First-principles data

Formula, Space group, Functional, Linear specific heat coefficient [mJ/(mol K²)]
AuAgPd2, I4/mmm, PBEsol with the coupling to phonons, 5.15